Calculated properties

A Ge-on-Nb substitution in NbAu2 in P6/mmm, #191 (1 in 9) was studied in MACE-MPA-0 (machine-learned potential), where its energy of substitution equals 0.99 eV. Within DFT-r2SCAN, the Hf2Ta2NbC5(001) surface in I4/mmm, #139 (11.2 Å film) is found to have an average nearest-neighbour interatomic distance of 2.160 Å, a film thickness (nucleus to nucleus) of 9.154 Å and a closest atom–atom distance of 2.044 Å. A Sn-on-Sb substitution (site 3 of 4) in Na3InSb2 in P21/c, #14 (1 in 16) was studied in DFT-PBEsol (remark: doubtful), where its net magnetic moment of the simulation cell (spin only) equals 0.331 μ_B and its maximum local spin moment equals 0.057 μ_B. Within DFT-HSE06, WTi5C4Si2 in P3m1 is found to have a DOS within ~0.4 eV of EF of 0.234 states/eV per atom. MgRuO3 in P6322, #182 was studied in HSEsol, where its average volume per atom equals 10.6 Å^3/atom. A neutral missing S atom (site 3 of 4) in ordered SnSSe0.75Te0.25 in Pm, #6 (24-atom cell) was studied in rev-vdW-DF2, where its DOS within ~0.4 eV of EF equals 0.156 states/eV per atom. Within HISS, the ZrMoN2(10-10) surface in P31m, #157 (10.6 Å film) (remark: doubtful: it includes the strain energy of another functional's geometry) is found to have a surface formation energy of 3.33 J m⁻². the YSc2N3(100) surface in P21/m, #11 (5.6 Å film) was studied in DFT-HSE06, where its ionization potential (IP) equals 3.30 eV.